reaction Ir(Me-amd)(CO)2* → Ir(Me-amd)(CO)* + CO* on Ir(111) precovered with 5.6 NH per nm², 1.61 nm² cell, Me-amd: N,N'-dimethylacetamidinate; harmonic transition-state theory on rev-vdW-DF2 (remark: this method missed its lab check on clean surfaces' barriers; the layer has a lower arrangement that the search missed; the saddle has no imaginary mode on a rigid slab; the layer rearranges into a higher form than its reference, and a lower one may exist; the search may have missed a lower arrangement of the layer; may be too fast, as any rise to the separated fragments isn't counted); log10 of the forward rate constant in s⁻¹ (200 °C) 7.5; log10 of the forward rate constant in s⁻¹ (300 °C) 8.5; log10 of the forward rate constant in s⁻¹ (400 °C) 9.1; log10 of the reaction probability per collision from the gas (300 °C, if the layer doesn't block it) 0.0
the reaction Rh(MeCp)(chd)* + H* → Rh(chd)* + MeCpH* on Rh(211), MeCpH: 1-methylcyclopentadiene, chd: 1,3-cyclohexadiene; optB88-vdW//rev-vdW-DF2 (remark: this method puts whole depositions too far uphill; an adsorbate's ring lies on the surface, and has nearly left its metal); reaction energy (each species adsorbed separately) -1.83 eV
amorphous indium-zinc oxide (2:1 In:Zn), O atom (neighbours In at 2.12 Å (which has 6 O), In at 2.14 Å (3 O), Zn at 2.15 Å (4 O), In at 2.20 Å (5 O); 2.47 Å from the defect) at an O vacancy with one H 3.6 Å away (charge 0; as H on metal; the missing O was bonded to 3 In; the metals nearest to the vacant site are In at 2.0 Å, In at 2.0 Å, In at 2.7 Å, In at 3.4 Å and In at 3.5 Å); HSE06 on r2SCAN geometries (remark: not checked against measurements; a learned potential made the glass; it may ionize in a larger cell; this form is never the stable one in HSE06); isotropic ¹⁷O hyperfine coupling -28.9 MHz; principal ¹⁷O hyperfine value (smallest in size) -21.4 MHz; principal ¹⁷O hyperfine value (middle in size) -21.6 MHz; principal ¹⁷O hyperfine value (largest in size) -43.9 MHz
WC (P-6m2), S interstitial defect (S_i), energetically most favorable site, S dislodges C and takes its place, 6 W and 9 C around S, host C moved off regular sites, for H2S decomposing to dissolved S and free H2; DFT-r2SCAN (remark: not checked against measurements); solution energy (without zero-point energy) 6.16 eV; solution energy (with zero-point energy) 6.11 eV
Al2O3(0001) (α phase, bare surface), reaction Al* + GeCl4(g) → [1 Ge in Al's place, with 1 Cl adsorbed]* + AlCl3(g) at a top Al atom (originally bonded to 3 O), simulation cell with a 1.37 nm² cross-section parallel to the surface; r2SCAN+rVV10 (remark: not checked against measurements); reaction energy of the conversion -0.37 eV
thermal ALD of NiSi on Ni/Si-terminated NiSi(010) (axes b < a < c) from Ni(dmap)2, then SiCl4, then H2, doses: 10 Pa for 2 s then 100 Pa for 10 s then 100 Pa for 10 s, with 5 s purges, dmap: 1-dimethylamino-2-propoxide; a mean-field microkinetic model on r2SCAN+rVV10//rev-vdW-DF2 (worse than guessing on published processes) (remark: this model missed its lab check; growth from the precursor alone may be false; the precursor already loosens a ligand as it lands; the model has no sink for the precursor's carbon, so any that stays limits growth; saturation is unsure, as dense layers rebuild the surface; unlimited, CVD-like growth from an endless supply of gas, off the film's composition, with solid C favoured; not yet steady); net Ni growth per cycle (300 °C) 2.9 atoms/nm²; net Si growth per cycle (300 °C) 0.00 atoms/nm²
O interstitial near the o-Hf0.5Zr0.5O2(100)/a-SiO2 interface, 1.6 Å into the orthorhombic Hf0.5Zr0.5O2 from interface 2, bonded to 2 Hf + 1 O + 1 Zr at charge +2, bonded to 1 Hf + 2 Zr at charge -2; DFT-HSE06 (remark: one site in one model; its depth differs with its charge; this method missed its lab check; includes rebonding); vertical level above valence band of orthorhombic Hf0.5Zr0.5O2 (charge +2 to +1) 5.26 eV; relaxation energy after the vertical transition (charge +2 to +1) 4.58 eV; mass-weighted displacement ΔQ between the charge states (+2/+1) 17.3 amu^½ Å
a-HfSiO4, reaction Si-O + H2S → Si-SH + H-O of one molecule with one Si-O bond, at a 1.65 Å scissile bond chosen as representative, where the attacked silicon has 4 O ligands and the leaving oxygen binds 1 Si and 2 Hf at 95° and 127° to the bond; rev-vdW-DF2 on r2SCAN+rVV10 geometries (remark: the same calculation in r2SCAN+rVV10 missed its lab check on reaction energies; a learned potential made the glass; other bonds change too; the search is unsure in glasses with a metal; the molecule splits at another bond first); reaction energy (from the free gas and the empty glass, negative if favourable) 1.86 eV